First-principles data

rhombohedral Zr2Ta4Al7 (space group R-3m, #166)
functional: DFT (r2SCAN)
v_F (rms): 3.23 10⁵ m/s
plasma frequency along the a axis: 3.21 eV
ω_p,b: 3.21 eV
unscreened plasma frequency along c: 2.83 eV

TcCuAl2 (space group P4/mmm)
functional: DFT (r2SCAN)
v_F (rms): 6.62 10⁵ m/s
plasma frequency along the a axis: 5.02 eV
ω_p,b: 5.02 eV
unscreened plasma frequency along c: 5.08 eV

D022 VAl3 (space group I4/mmm)
functional: DFT (r2SCAN)
v_F (rms): 1.97 10⁵ m/s
plasma frequency along the a axis: 1.10 eV
ω_p,b: 1.10 eV
unscreened plasma frequency along c: 1.31 eV

orthorhombic UIr (space group Cmcm, #63)
functional: DFT (r2SCAN)
v_F (rms): 2.35 10⁵ m/s
plasma frequency along the a axis: 3.24 eV
ω_p,b: 2.35 eV
unscreened plasma frequency along c: 3.71 eV

fluorite-type CuAl2
functional: DFT (r2SCAN)
v_F (rms): 12.24 10⁵ m/s
plasma frequency along the a axis: 8.20 eV
ω_p,b: 8.20 eV
unscreened plasma frequency along c: 8.20 eV

face-centered cubic Ir
functional: DFT (r2SCAN)
v_F (rms): 8.64 10⁵ m/s
plasma frequency along the a axis: 10.85 eV
ω_p,b: 10.85 eV
unscreened plasma frequency along c: 10.85 eV

rhombohedral LaGd2Ni9 (space group R-3m, #166)
functional: DFT (r2SCAN)
v_F (rms): 2.14 10⁵ m/s
plasma frequency along the a axis: 2.51 eV
ω_p,b: 2.51 eV
unscreened plasma frequency along c: 2.48 eV

orthorhombic Mg2TiRh3 (space group Cmmm, #65)
functional: DFT (r2SCAN)
v_F (rms): 5.97 10⁵ m/s
plasma frequency along the a axis: 4.51 eV
ω_p,b: 4.41 eV
unscreened plasma frequency along c: 4.35 eV

tetragonal MnIr3 (space group I4/mmm, #139)
functional: DFT (r2SCAN)
v_F (rms): 4.13 10⁵ m/s
plasma frequency along the a axis: 5.89 eV
ω_p,b: 5.89 eV
unscreened plasma frequency along c: 3.61 eV

hexagonal SrCo2Al9 (space group P6/mmm, #191)
functional: DFT (r2SCAN)
v_F (rms): 7.74 10⁵ m/s
plasma frequency along the a axis: 2.95 eV
ω_p,b: 2.95 eV
unscreened plasma frequency along c: 4.07 eV

hexagonal YCuAl (space group P-62m, #189)
functional: DFT (r2SCAN)
v_F (rms): 4.16 10⁵ m/s
plasma frequency along the a axis: 3.51 eV
ω_p,b: 3.51 eV
unscreened plasma frequency along c: 4.39 eV

orthorhombic Ni5Al3 (space group Cmmm, #65)
functional: DFT (r2SCAN)
v_F (rms): 3.92 10⁵ m/s
plasma frequency along the a axis: 4.52 eV
ω_p,b: 3.38 eV
unscreened plasma frequency along c: 4.25 eV

NbCo6Al5 (space group Cmmm)
functional: DFT (r2SCAN)
v_F (rms): 4.31 10⁵ m/s

rhombohedral Tb2Co2Ni15 (space group R-3m, #166)
functional: DFT (r2SCAN)
v_F (rms): 2.09 10⁵ m/s
plasma frequency along the a axis: 3.09 eV
ω_p,b: 3.09 eV
unscreened plasma frequency along c: 3.07 eV

tetragonal Fe5Co4 (space group I4/mmm, #139)
functional: DFT (r2SCAN)
v_F (rms): 7.77 10⁵ m/s
plasma frequency along the a axis: 6.74 eV
ω_p,b: 6.74 eV
unscreened plasma frequency along c: 6.38 eV

tetragonal YCo9Si4 (space group I4/mcm, #140)
functional: DFT (r2SCAN)
v_F (rms): 3.05 10⁵ m/s
plasma frequency along the a axis: 2.28 eV
ω_p,b: 2.28 eV
unscreened plasma frequency along c: 2.71 eV

triclinic Fe2Co13 (space group P-1, #2)
functional: DFT (r2SCAN)
v_F (rms): 5.19 10⁵ m/s
plasma frequency along the a axis: 6.54 eV
ω_p,b: 6.52 eV
unscreened plasma frequency along c: 6.54 eV

orthorhombic SrCu2Al3 (space group Cmcm, #63)
functional: DFT (r2SCAN)
v_F (rms): 5.95 10⁵ m/s
plasma frequency along the a axis: 2.21 eV
ω_p,b: 3.64 eV
unscreened plasma frequency along c: 3.41 eV

orthorhombic Sc5MnRh6 (space group Immm, #71)
functional: DFT (r2SCAN)
v_F (rms): 6.42 10⁵ m/s
plasma frequency along the a axis: 4.00 eV
ω_p,b: 4.05 eV
unscreened plasma frequency along c: 3.82 eV

hexagonal LaRh6Ge3Si (space group P-6m2, #187)
functional: DFT (r2SCAN)
v_F (rms): 4.21 10⁵ m/s
plasma frequency along the a axis: 3.07 eV
ω_p,b: 3.07 eV
unscreened plasma frequency along c: 3.46 eV

Fe3Co4Ge (space group P4/mmm)
functional: DFT (r2SCAN)
v_F (rms): 7.60 10⁵ m/s
plasma frequency along the a axis: 5.49 eV
ω_p,b: 5.49 eV
unscreened plasma frequency along c: 5.45 eV